Q: What does HSE06 give for LaTaN2 [#166]?
A: The calculated band-gap energy is 0.0 eV.

Task: estimate the HSE06 result for BaCdGeS4 [#43].
Answer: calculated band-gap energy 3.8 eV
As measured, BaCdGeS4 (Fdd2) has a band gap of 2.58 eV (orthorhombic).

Q: What does r2SCAN+rVV10 give for RbAlUS4 [#2]?
A: The calculated band-gap energy is 0.7 eV.

Q: What does HSE06 give for CaFeO2 [#113]?
A: The calculated band-gap energy is 2.8 eV.

Task: estimate the HSE06 result for MgFe2SbO6 [P1].
Answer: calculated band-gap energy 1.4 eV

Task: estimate the HSE06 result for RbAu [Pm-3m].
Answer: calculated band-gap energy 0.3 eV

Q: What does r2SCAN give for CaAg4Al8 [#139]?
A: The calculated band-gap energy is 0.0 eV.

Task: estimate the HSE06 result for FeGeOSe [#19].
Answer: calculated band-gap energy 1.8 eV

Task: estimate the GW (G0W0@r2SCAN) result for Sr3Ga2O6 [#139].
Answer: calculated band-gap energy 3.4 eV

Q: What does r2SCAN give for Gd2FeC2 [#12]?
A: The calculated band-gap energy is 0.0 eV.

Task: estimate the r2SCAN+U result for Na3Mg2MoO6 [#12].
Answer: calculated band-gap energy 1.5 eV

Task: estimate the HSE06 result for AgMnScCl6 [P-31c].
Answer: calculated band-gap energy 4.1 eV

Q: What does HSE06 give for K2CdI2F2 [#139]?
A: The calculated band-gap energy is 3.7 eV.

Task: estimate the HSE06 result for SbTe [Imm2].
Answer: calculated band-gap energy 0.0 eV

Task: estimate the HSE06 result for SrYbI4 [#10].
Answer: calculated band-gap energy 3.1 eV

Task: estimate the r2SCAN result for HfNb2N [#129].
Answer: calculated band-gap energy 0.0 eV

Task: estimate the HSE06 result for La3AlTiSe7 [#173].
Answer: calculated band-gap energy 1.3 eV

Task: estimate the HSE06 result for AlSiPo [#166].
Answer: calculated band-gap energy 1.3 eV

Task: estimate the GW (G0W0@r2SCAN) result for ScPS4 [P-1].
Answer: calculated band-gap energy 3.3 eV

Q: What does HSE06 give for TaNi3S4 [#215]?
A: The calculated band-gap energy is 1.7 eV.

Task: estimate the HSE06 result for KEu2Si4O10F [#14].
Answer: calculated band-gap energy 2.0 eV

Task: estimate the HSE06 result for Cu2ScAlO4 [#164].
Answer: calculated band-gap energy 3.4 eV

Q: What does HSE06 give for TmCrCl6 [#5] (remark: 4f levels left out)?
A: The calculated band-gap energy is 4.0 eV.

Task: estimate the HSE06 result for K3ReH8 [#121].
Answer: calculated band-gap energy 3.6 eV